Simulation summary

| formula | space group | method | remark | bulk elastic modulus [GPa] |
|---|---|---|---|---|
| orthorhombic B$_{2}$NP | Pmc2$_{1}$ | PET-OMAD-S (machine-learned potential) | - | 221 |
| monoclinic lead tin telluride (PbSn$_{5}$Te$_{6}$) | C2/m | DFT (PBEsol) | - | 47 |
| monoclinic Al$_{3}$BAs$_{3}$P | Cm | PET-MAD-S 1.6 (machine-learned potential) | - | 81 |
| tetragonal MnFe$_{5}$Ni$_{6}$ intermetallic | P4/mmm | PET-OMat-S (machine-learned potential) | - | 163 |
| tetragonal Fe$_{2}$Pt$_{2}$Ni$_{3}$ intermetallic | I4/mmm | DFT (PBEsol) | - | 229 |
| FeCo5Ga4 | P4/mmm | DFT (PBEsol) | - | 201 |
| AsO | P-1 | rVV10 | - | 40 |
| orthorhombic SrZnGa$_{3}$ intermetallic | Fmm2 | DFT (PBEsol) | - | 57 |
| SrMnSi | P4/nmm | DFT (PBEsol) | - | 35 |
| hexagonal magnesium platinum gallium silicide (Mg$_{4}$Pt$_{2}$GaSi) | P$\bar{6}$m2 | MACE-MPA-0 (machine-learned potential) | - | 95 |
| monoclinic BaSr$_{2}$Te$_{2}$S | C2/c | HSE12s | - | 37 |
| monoclinic calcium yttrium zirconium nitride (CaY$_{3}$Zr$_{2}$N$_{6}$) | C2/m | PET-OMAD-S (machine-learned potential) | - | 187 |
| tetragonal WPt$_{4}$Cu$_{3}$ intermetallic | I4/mmm | DFT (PBEsol) | - | 240 |
| WPt3Ni | C2/c | DFT (PBEsol) | - | 296 |
| cubic gold tin antimonide (AuSnSb) | P2$_{1}$3 | DFT (PBEsol) | - | 83 |
| tetragonal Sc$_{3}$Ru$_{2}$Ga intermetallic | P4/mmm | DFT (PBEsol) | - | 125 |
| monoclinic hafnium zirconium titanium oxide (Hf$_{4}$ZrTi$_{3}$O$_{4}$) | Cm | MACE-MPA-0 (machine-learned potential) | - | 175 |
| hexagonal rubidium yttrium thallium sulfide (RbY$_{2}$TlS$_{4}$) | P$\bar{6}$m2 | DFT (PBEsol) | - | 49 |
| chalcopyrite magnesium silicon arsenide | - | HSE06 hybrid DFT | - | 67 |
| monoclinic Cd$_{4}$IBr$_{7}$ | Pm | rVV10 | doubtful: it relaxed to a cell whose proportions differ from the given one's by over 8% | 22 |
| orthorhombic Sc$_{5}$AgSe$_{4}$S$_{4}$ | Imm2 | PET-OMat-S (machine-learned potential) | - | 62 |
| Ga2GeTe | I-42d | DFT (PBEsol) | - | 52 |
| Nb10PtAu | P-1 | SevenNet-0 (machine-learned potential) | - | 182 |
| orthorhombic Pd$_{6}$CuAl$_{2}$ intermetallic | Fmmm | PET-MAD-S 1.6 (machine-learned potential) | - | 146 |